First-principles data

- Fe2Pd6Au in Fmmm, neutral Pd vacancy (next to 2 Au, 2 Fe and 8 Pd), calculated in a cell of 27 atoms: DFT-PBEsol D(E) averaged from about 0.4 eV below to about 0.4 eV above E_F 0.823 states/eV per atom, spin polarization ratio near the Fermi energy -45.10 %, net spin magnetisation per cell 24.81 μ_B, largest on-site spin moment 3.240 μ_B
- wolframite-type indium niobate, Zr-for-In substitution, sublattice concentration 1/4: DFT-HSE06 (remark: doubtful) net spin magnetisation per cell 0.002 μ_B, largest on-site spin moment 0.103 μ_B
- WRu3(100) surface in I4/mmm, film thickness 9.5 Å: AM05 (remark: doubtful: it includes the strain energy of another functional's geometry) γ_surf 3.59 J/m²
- TaPd3 in Pmmn, (001) surface, 14.5 Å film: DFT-HSE06 D(E) averaged from about 0.2 eV below to about 0.2 eV above E_F 0.374 states/eV per atom
- In5BN3P3 in P3m1: DFT-HSE06 D(E) averaged from about 0.4 eV below to about 0.4 eV above E_F 0.053 states/eV per atom, G_H 41.54 GPa, Young's modulus E in the Hill approximation 109.7 GPa, second-order elastic constant C11 148.1 GPa, second-order elastic constant C12 68.95 GPa, second-order elastic constant C13 65.89 GPa
- SrSnS3 in R-3: r2SCAN+rVV10 calculated electronic band gap 2.10 eV
- Zr3AlC2 MAX phase, Ge-for-C substitution, sublattice concentration 1/12: DFT-HSE06 substitution energy 2.76 eV
- Sc3ZrO in Cm, neutral Zr vacancy (13-fold site), supercell size: 30 atoms, reference: pure elements: MACE-MPA-0 (machine-learned potential) formation enthalpy 1.84 eV
- barium hexafluoroplumbate (BaPbF6) in R-3m, neutral F vacancy, supercell size: 24 atoms, reference: pure elements: PBEsol+D3 (remark: doubtful: it includes the strain energy of another functional's geometry) formation enthalpy 2.72 eV
- HfSn4SSe9, ultrathin sheet: MGGAC CBM depth below vacuum 5.54 eV
- ordered Rb0.5Li0.5HBr2 in I222: DFT-PBEsol hole eff. mass (directional harmonic avg.) 1.329 m_0, G_H 5.50 GPa, Young's modulus E in the Hill approximation 14.27 GPa, max. Γ phonon freq. (computed cell) 1052 cm-1, isotropic Poisson ratio (VRH) 0.297, polycrystalline longitudinal elastic wave velocity v_l 2.427 km/s
- Mg2GeSi2O8 in C2/m: MACE-MPA-0 (machine-learned potential) G_H 75.74 GPa, Young's modulus E in the Hill approximation 186.5 GPa, isotropic Poisson ratio (VRH) 0.231, polycrystalline longitudinal elastic wave velocity v_l 7.779 km/s, polycrystalline shear wave velocity 4.601 km/s, Debye temperature from elastic wave velocities 684.3 K
- 2H-molybdenum diselenide in P6_3/mmc, vanadium-for-Mo substitution, 25% V doping: DFT (LDA) (remark: doubtful: the moment doesn't fit the electron count, so bands are partly filled on this k-mesh) calculated HOMO-LUMO gap 0.000 eV
- zirconium ditelluride (ZrTe2) in P6_3mc, ultrathin sheet, 1 ML: HSE06+D3(BJ) D(E) averaged from about 0.2 eV below to about 0.2 eV above E_F 0.162 states/eV per atom
- Mg5SSe4 in Immm, As substituting for S, 1 in 7: DD-RSH-CAM (remark: doubtful) calculated width of the largest electronic gap close to E_F 1.444 eV
- Na2BiInSe4 in P2/m, neutral Bi antisite on the Na site (site 1 of 2), supercell size: 32 atoms, reference: pure elements: r2SCAN+D3(BJ) formation enthalpy 2.92 eV
- CuNiCo6Al4 in I4/mmm: PET-OMat-S (machine-learned potential) incompressibility 173 GPa
- Ba2SrCa in P4/mmm, Y substituting for Sr, 1 in 8: DFT-PBEsol D(E) averaged from about 0.4 eV below to about 0.4 eV above E_F 1.489 states/eV per atom
- TaW7As8 in Cm: DFT-r2SCAN atomic volume 16.6 Å3/atom
- CaHgBr2 in R-3m, (11-20) surface, 6.2 Å film: MVS CBM depth below vacuum 1.82 eV
- ScZr2N3(10-10) surface in P-3m1, film thickness 5.5 Å: DFT-r2SCAN D(E) averaged from about 0.2 eV below to about 0.2 eV above E_F 0.496 states/eV per atom
- Cs2PtF4Cl2(100) surface in I4/mmm, film thickness 7.0 Å: MGGAC CBM depth below vacuum 4.26 eV
- D0c Pt3Al, Pd-for-Pt substitution (site 1 of 2), sublattice concentration 1/24: DFT-HSE06 D(E) averaged from about 0.4 eV below to about 0.4 eV above E_F 0.398 states/eV per atom
- ordered Hf0.6Zr0.4Se1.2Te0.8 in P3m1, neutral Se antisite on the Te site (site 1 of 4), supercell size: 45 atoms, reference: pure elements: r2SCAN+D3(BJ)+SOC (remark: doubtful: it includes the strain energy of another functional's geometry) formation enthalpy -0.88 eV